Simulation summary

With r2SCAN+rVV10, we obtain for hydroxylated α-Al2O3(0001) (15.3 bridging OH per nm²) with adsorbed COF2 (undissociated, 0.73 molecules/nm²) a Bader charge on the adsorbate (net, positive for electron loss) of -0.07 e and a vacuum level shift ΔE_vac due to adsorption of 0.13 eV.
Calculations on CHNH(ads) on IrAl(110) with Al/Ir termination with rev-vdW-DF2 yield a Bader charge on the adsorbate (net) of -0.69 e, a work function shift on adsorption at 1 adsorbate per 1.02 nm² of -0.63 eV and a highest harmonic vibrational frequency of the adsorbate of 3343 cm^-1.
With r2SCAN+rVV10, we obtain for W(NtBu)2(NMe2)2 adsorbed on bare Mo(110) (undissociated, 0.65 molecules/nm²) (remark: partly dissociated, with a bond stretched by over 18%; at best metastable, as a reacted form is lower in r2SCAN+rVV10) a Bader charge on the adsorbate (net, positive for electron loss) of -1.37 e and an adsorbate-induced work-function shift, Δφ of -1.44 eV.
Calculations on BuOH adsorbed on Si0.5Ge0.5(100)-(2×1), with one H on each dimer atom (undissociated, 0.82 molecules/nm²) with r2SCAN+rVV10 (remark: one random arrangement of the alloy) yield a Bader charge on the adsorbate (net, positive for electron loss) of -0.03 e and a vacuum level shift ΔE_vac due to adsorption of -0.29 eV.
Calculations on BBB on Al-terminated Al3Ta(110) with rev-vdW-DF2 yield a Bader charge on the adsorbate (net) of -4.04 e, a work function shift on adsorption at 1 adsorbate per 1.4 nm² of 0.11 eV and a highest harmonic vibrational frequency of the adsorbate of 1000 cm^-1.
With r2SCAN+rVV10, we obtain for XeF2 adsorbed on the fluorinated m-ZrO2(-111) surface with a surface F density of 18.0 nm⁻² (undissociated, 0.75 molecules/nm²) (remark: the surface is metastable, as it has a lower form; a bond of the surface opens) a Bader charge on the adsorbate (net, positive for electron loss) of 0.08 e and a vacuum level shift ΔE_vac due to adsorption of -0.55 eV.
With r2SCAN+rVV10, we obtain for GaCl3 adsorbed on TiN(111) terminated by a NH monolayer that continues the N sublattice (undissociated, 1.08 molecules/nm²) (remark: an idealized termination) a Bader charge on the adsorbate (net, positive for electron loss) of -0.21 e and an adsorbate-induced work-function shift, Δφ of 2.43 eV.
With rev-vdW-DF2, we obtain for CHNHCHC adsorbed on Ni(111) a Bader charge on the adsorbate (net) of -0.56 e, a work function shift on adsorption at 1 adsorbate per 0.85 nm² of -1.13 eV and a highest harmonic vibrational frequency of the adsorbate of 3408 cm^-1.
With r2SCAN+rVV10, we obtain for CF4 adsorbed on hydroxylated monoclinic HfO2(-111), with 2.3 terminal OH, 2.3 bridging OH and 2.3 H2O per nm² (coverage 0.76 per nm², intact) a Bader charge on the adsorbate (net, positive for electron loss) of -0.03 e and a vacuum level shift ΔE_vac due to adsorption of -0.09 eV.
Calculations on AlCl3 on 4H-SiC(0001) terminated by one OH group per surface Si atom (undissociated, 1.02 molecules/nm²) with r2SCAN+rVV10 (remark: an idealized termination) yield a Bader charge on the adsorbate (net, positive for electron loss) of 0.15 e and a vacuum level shift ΔE_vac due to adsorption of 1.80 eV.
With r2SCAN+rVV10, we obtain for atomic H adsorbed on α-cristobalite SiO2(101) with 4.9 Cl per nm² (coverage 0.61 per nm²) a Bader charge on the adsorbate (net, positive for electron loss) of 0.01 e, a vacuum level shift ΔE_vac due to adsorption of 0.01 eV and a modulus of the adsorbate's Hirshfeld-projected spin magnetic moment of 0.91 μB.
With rev-vdW-DF2, we obtain for BC adsorbed on Al-terminated θ-CuAl2(001) a Bader charge on the adsorbate (net) of -2.59 e, a work function shift on adsorption at 1 adsorbate per 1.46 nm² of 0.17 eV and a highest harmonic vibrational frequency of the adsorbate of 1356 cm^-1.
With r2SCAN+rVV10, we obtain for NH3 adsorbed on tetragonal SrTiO3(001) with a hydroxylated SrO termination carrying 3.3 OH shared between two Sr atoms and 3.3 lattice OH per square nanometre (undissociated, 0.83 molecules/nm²) (remark: the real surface's reconstruction is left out; the surface is metastable, as it has a lower form) a Bader charge on the adsorbate (net, positive for electron loss) of 0.00 e and a vacuum level shift ΔE_vac due to adsorption of -0.25 eV.
With rev-vdW-DF2, we obtain for CC(O)O adsorbed on Ru(10-15) a Bader charge on the adsorbate (net) of -1.26 e, a work function shift on adsorption at 1 adsorbate per 1.35 nm² of 0.37 eV and a highest harmonic vibrational frequency of the adsorbate of 1230 cm^-1.
Calculations on CO adsorbed on GaN(0001), with OH on three in four of the top Ga atoms and H2O on the rest (coverage 0.95 per nm², intact) with r2SCAN+rVV10 (remark: the slab has an unscreened polarization field; the surface is metastable, as it has a lower form; at best metastable, as a reacted form is lower in r2SCAN+rVV10) yield a Bader charge on the adsorbate (net, positive for electron loss) of 0.00 e and a vacuum level shift ΔE_vac due to adsorption of -0.02 eV.
With r2SCAN+rVV10, we obtain for Ti(NMe2)4 adsorbed on amorphous Si3N4 with 4.3 NH2 and 4.3 NH per nm² (undissociated, 0.86 molecules/nm²) (remark: partly dissociated, with a bond stretched by over 18%; one small patch, and a learned potential made the glass; the surface is metastable, as it has a lower form; a bond of the surface opens) a Bader charge on the adsorbate (net, positive for electron loss) of -0.04 e and a vacuum level shift ΔE_vac due to adsorption of -0.21 eV.
With rev-vdW-DF2, we obtain for CHCN(ads) on Cu(111) a Bader charge on the adsorbate (net) of -0.85 e, a work function shift on adsorption at 1 adsorbate per 0.9 nm² of -0.15 eV and a highest harmonic vibrational frequency of the adsorbate of 3052 cm^-1.
Calculations on SiH3(NMe2) adsorbed on hydroxylated wurtzite ZnO(10-10), with 3.0 terminal OH, 3.0 bridging OH and 3.0 H2O per nm² (coverage 0.75 per nm², intact) with r2SCAN+rVV10 (remark: at best metastable, as a reacted form is lower in r2SCAN+rVV10) yield a Bader charge on the adsorbate (net, positive for electron loss) of 0.04 e and a vacuum level shift ΔE_vac due to adsorption of -0.18 eV.
Calculations on Ta(CH3O) on N-terminated ε-TaN(10-11) with rev-vdW-DF2 yield a Bader charge on the adsorbate (net) of 0.83 e, a work function shift on adsorption at 1 adsorbate per 1.12 nm² of -0.43 eV and a highest harmonic vibrational frequency of the adsorbate of 2994 cm^-1.
With r2SCAN+rVV10, we obtain for AlMe3 adsorbed on the bare titanium (0001) surface (undissociated, 0.84 molecules/nm²) (remark: the slab's magnetism is unchecked; the slab's magnetism is probably much exaggerated; at best metastable, as a reacted form is lower in r2SCAN+rVV10; some Bader basins are ill defined) a Bader charge on the adsorbate (net, positive for electron loss) of -1.89 e.
With r2SCAN+rVV10, we obtain for HfCl4 adsorbed on graphite(0001) (coverage 0.77 per nm², intact) a Bader charge on the adsorbate (net, positive for electron loss) of 0.00 e and an adsorbate-induced work-function shift, Δφ of 0.08 eV.
Calculations on Ru(EtCp)2 adsorbed on a free monolayer of WSe2 (undissociated, 0.66 molecules/nm²) with r2SCAN+rVV10 yield a Bader charge on the adsorbate (net, positive for electron loss) of -0.03 e and a vacuum level shift ΔE_vac due to adsorption of -0.05 eV.
With r2SCAN+rVV10, we obtain for adsorbed SO2 on clean NiAl(110) (undissociated, 1.08 molecules/nm²) a Bader charge on the adsorbate (net, positive for electron loss) of -1.49 e and an adsorbate-induced work-function shift, Δφ of 0.16 eV.
With r2SCAN+rVV10, we obtain for SiH3(NEt2) adsorbed on bare anatase TiO2(101) (coverage 0.86 per nm², intact) a Bader charge on the adsorbate (net, positive for electron loss) of 0.11 e and a vacuum level shift ΔE_vac due to adsorption of -0.74 eV.
Calculations on CH4/Si(111):CH3, with each top-layer Si bonded to a single CH3 (undissociated, 0.87 molecules/nm²) with r2SCAN+rVV10 yield a Bader charge on the adsorbate (net, positive for electron loss) of 0.00 e and a vacuum level shift ΔE_vac due to adsorption of -0.01 eV.
With r2SCAN+rVV10, we obtain for Hf(NEtMe)4 adsorbed on bare InP(110) (undissociated, 0.68 molecules/nm²) a Bader charge on the adsorbate (net, positive for electron loss) of 0.09 e and a vacuum level shift ΔE_vac due to adsorption of -1.06 eV.
With rev-vdW-DF2, we obtain for cyclo-CCHCH2CHCHCH adsorbed on Co(0001) a Bader charge on the adsorbate (net) of -0.66 e, a work function shift on adsorption at 1 adsorbate per 0.85 nm² of -0.91 eV and a highest harmonic vibrational frequency of the adsorbate of 3031 cm^-1.
Calculations on adsorbed H2O on clean GaAs(110) (undissociated, 0.74 molecules/nm²) with r2SCAN+rVV10 yield a Bader charge on the adsorbate (net, positive for electron loss) of 0.00 e and a vacuum level shift ΔE_vac due to adsorption of -0.11 eV.
Calculations on Rh(CH3C(O)CC(CH3)O) adsorbed on Al/Rh-terminated RhAl(110) with rev-vdW-DF2 yield a Bader charge on the adsorbate (net) of -1.99 e, a work function shift on adsorption at 1 adsorbate per 1.01 nm² of -0.95 eV and a highest harmonic vibrational frequency of the adsorbate of 3074 cm^-1.
With rev-vdW-DF2, we obtain for Rh(cyclo[CCHCHCHCH])(CO)2 on Rh(211) a Bader charge on the adsorbate (net) of -0.54 e, a work function shift on adsorption at 1 adsorbate per 1.78 nm² of 0.03 eV and a highest harmonic vibrational frequency of the adsorbate of 3107 cm^-1.
Calculations on thiophene adsorbed on bare W(110) (undissociated, 0.88 molecules/nm²) with r2SCAN+rVV10 (remark: at best metastable, as a reacted form is lower in r2SCAN+rVV10) yield a Bader charge on the adsorbate (net, positive for electron loss) of -1.08 e and an adsorbate-induced work-function shift, Δφ of -0.79 eV.
Calculations on aminobenzene on an otherwise adsorbate-free Ir(111) facet (undissociated, 0.98 molecules/nm²) with r2SCAN+rVV10 yield a Bader charge on the adsorbate (net, positive for electron loss) of -0.09 e and an adsorbate-induced work-function shift, Δφ of -1.79 eV.